Crystal, Case, Functional, Remark, "Activation enthalpy at 298 K (from separated reactants, singlet path) [kJ/mol]"
gas-phase reaction MoO2(acac)2 + cyclo[NHSiH2NHSiH2] → MoO2(NHSiH2NHSiH2OC(CH3)(CHC(O)(CH3)))(acac), second reactant: a molecular model of a silazane ring of two Si; surface modeled: silicon nitride; acac: acetylacetonate, ωB97M-V//ωB97X-D3(BJ) (ωB97X-V for some structures), "not checked against measurements; another of the model's groups binds in the highest saddle, which may lie too low; a structure keeps a stray imaginary mode; part of the path wasn't followed, so the barrier may be higher", 22.1